{"compound": "YBO3", "space_group": "#63", "system": "neutral vacancy on the O sublattice (V_O), site 4c at 0 0.88 0.25, O-rich", "method": "r²SCAN", "unrelaxed defect formation energy [eV]": 6.60, "ΔM_net [μ_B]": 0.0}
{"compound": "indium tungsten oxide In6WO12", "space_group": "#148", "system": "vacancy on the O sublattice (V_O), site 18f at 0.02 0.18 0.88", "method": "r2SCAN with HSE06 band edges", "remark": "further charges may be stable", "zero-phonon line (ZPL) for hole capture at q = +1 [eV]": 3.28, "reorganisation energy λ for hole capture by a centre of charge +1 [eV]": 1.05, "mean phonon energy of the q → q + 1 hole-capture transition with q = +1 [meV]": 66, "lower limit of the Huang-Rhys parameter for hole capture at q = +1": 15.9, "classical hole capture barrier (q = +1) [eV]": 1.17, "luminescence peak if a centre of charge +1 captures a hole radiatively [eV]": 2.22}
{"compound": "SrGe2P2", "space_group": "#105", "system": "vacancy on the P sublattice (V_P), in the growth that favours it most", "method": "r2SCAN with HSE06 band edges", "formation energy (charge +1, Fermi level at VBM) [eV]": 1.01, "formation energy (charge 0, Fermi level at VBM) [eV]": 1.55, "formation energy (charge -1, Fermi level at VBM) [eV]": 2.18}
{"compound": "Pd5Ga3", "space_group": "Pbam", "system": "(010) surface, ending in half a plane of PdGa over Pd", "method": "r²SCAN", "out-of-plane displacement of outer palladium atoms (positive away from the slab centre) [Å]": -0.32, "out-of-plane displacement of outer gallium atoms (positive away from the slab centre) [Å]": -0.05}